DFT results

crystal & symmetry & functional & remark & heat of formation [eV per atom] \\
\hline
Ca2Al3GaTe8 & Pm & optB88-vdW & doubtful: it includes the strain energy of another functional's geometry & -0.8 \\
HfSn$_{2}$ & Cmcm, No. 63 & HSE & - & -0.2 \\
BaPbSnO$_{4}$ & Cmcm, No. 63 & LAK & doubtful: it includes the strain energy of another functional's geometry & -2.1 \\
NbCo$_{2}$B$_{2}$ & I4/mmm, No. 139 & PET-OMat-S (machine-learned potential) & - & -0.5 \\